r²SCAN run on luzonite AlGa3As4 (P-43m), Al-site Ni, chemically ordered alloy finished: distance from the Ni atom to its nearest neighbour, As (charge 0) = 2.35 Å, displacement of the Ni atom from the lattice site (charge 0) = 0.01 Å, distance from the Ni atom to its nearest neighbour, As (charge -1) = 2.33 Å, displacement of the Ni atom from the lattice site (charge -1) = 0.14 Å, distance from the Ni atom to its nearest neighbour, As (charge -2) = 2.31 Å, displacement of the Ni atom from the lattice site (charge -2) = 0.01 Å